compound	symmetry	method	remark	energy of mixing from TiIrBr6 and MnIrBr6 in the C2/c structure [meV/atom]
Ir2MnTiBr12	#5	DFT-LDA	doubtful: it includes the strain energy of another functional's geometry	-23.10